Calculations on the gas-phase dissociative electron attachment e⁻ + HfPh(OMe)3 → HfPh(OMe)2⁻ + OCH3 with B2GP-PLYP-D3(BJ)//ωB97X-D3(BJ) (remark: not checked against measurements) yield a thermochemical threshold energy at 0 K of 4.97 eV.
With B2GP-PLYP-D3(BJ)//ωB97X-D3(BJ), we obtain for the dissociative attachment of a free electron to RhF(CO)<sub>2</sub> (gas phase, products Rh(CO)<sub>2</sub>⁻ and F) (remark: not checked against measurements) a thermochemical threshold energy at 0 K of 1.81 eV.
Calculations on the gas-phase ion-pair formation e⁻ + RhO3 → RhO2⁺ + O⁻ + e⁻ with CCSD(T)//ωB97X-D3(BJ) (remark: not checked against measurements) yield a thermochemical threshold energy at 0 K of 11.63 eV.
Calculations on the gas-phase dissociative electron attachment e⁻ + As(vinyl)2 → As(vinyl)⁻ + C2H3 with CCSD(T)//ωB97X-D3(BJ) (remark: not checked against measurements) yield a thermochemical threshold energy at 0 K of 1.98 eV.
Calculations on the gas-phase dissociative electron attachment e⁻ + PH2(NMe2) → PH2 + NMe2⁻ with PBE0-D3(BJ)//ωB97X-D3(BJ) (remark: not checked against measurements) yield a thermochemical threshold energy at 0 K of 2.27 eV.
Calculations on dissociative electron ionisation of isolated GaCl<sub>3</sub>(PH<sub>3</sub>) (products: GaCl<sub>3</sub>, PH<sub>3</sub>⁺, 2 e⁻) with ωB97M-V//ωB97X-D3(BJ) (remark: not checked against measurements) yield a thermochemical threshold energy at 0 K of 10.48 eV.
With B2GP-PLYP-D3(BJ)//ωB97X-D3(BJ), we obtain for the SiCl<sub>2</sub>⁺ + SH⁻ channel in the electron-impact ion-pair dissociation of gas-phase SiCl<sub>2</sub>(SH) (remark: not checked against measurements) a thermochemical threshold energy at 0 K of 9.35 eV.
With B2GP-PLYP-D3(BJ)//ωB97X-D3(BJ), we obtain for the gas-phase dissociative ionization e⁻ + Zr(CH2Ph)Cl3 → Zr(CH2Ph)Cl2 + Cl⁺ + 2 e⁻ (remark: not checked against measurements) a thermochemical threshold energy at 0 K of 17.73 eV.
With PBE0-D3(BJ)//ωB97X-D3(BJ), we obtain for the gas-phase dissociative ionization e⁻ + La(iPrCp)3 → La(iPrCp)2⁺ (rearranged) + iPrCp + 2 e⁻ (remark: not checked against measurements) a thermochemical threshold energy at 0 K of 8.27 eV.
With PBE0-D3(BJ)//ωB97X-D3(BJ), we obtain for the gas-phase dissociative ionization e⁻ + TiF4(py) → TiF4 + pyridine⁺ + 2 e⁻ (py: pyridine) (remark: not checked against measurements) a thermochemical threshold energy at 0 K of 9.76 eV.
Calculations on the dissociative attachment of a free electron to GeCl<sub>2</sub>Br<sub>2</sub> (gas phase, products GeClBr<sub>2</sub>⁻ and Cl) with CCSD(T)//ωB97X-D3(BJ) (remark: not checked against measurements) yield a thermochemical threshold energy at 0 K of -0.13 eV.
With ωB97M-V//ωB97X-D3(BJ), we obtain for the reaction AlH<sub>2</sub>(NiPr<sub>2</sub>)(g) + e⁻ → AlH(NiPr<sub>2</sub>)⁺(g) + H(g) + 2e⁻ (remark: not checked against measurements) a thermochemical threshold energy at 0 K of 9.41 eV.
With CCSD(T)//ωB97X-D3(BJ), we obtain for the gas-phase electron-impact dissociative ionization ZrF<sub>2</sub>Cl + e⁻ → F⁺ + ZrFCl + 2e⁻ (remark: not checked against measurements) a thermochemical threshold energy at 0 K of 24.28 eV.
Calculations on the reaction CF<sub>2</sub>CFCF<sub>2</sub>(g) + e⁻ → CF<sub>2</sub>CFCF⁺(g) + F(g) + 2e⁻ (parent molecule: pentafluoroallyl radical) with ωB97M-V//ωB97X-D3(BJ) (remark: not checked against measurements) yield a thermochemical threshold energy at 0 K of 13.40 eV.
Calculations on the gas-phase ion-pair formation e⁻ + InEt2(hmds) → InEt(hmds)⁺ + C2H5⁻ + e⁻ (hmds: bis(trimethylsilyl)amido) with ωB97M-V//ωB97X-D3(BJ) (remark: not checked against measurements) yield a thermochemical threshold energy at 0 K of 8.36 eV.
Calculations on the gas-phase dissociative ionization e⁻ + Ge(OH)(Me-amd) → Ge(Me-amd) + OH⁺ + 2 e⁻ (Me-amd: N,N'-dimethylacetamidinato) with PBE0-D3(BJ)//ωB97X-D3(BJ) (remark: not checked against measurements) yield a thermochemical threshold energy at 0 K of 16.94 eV.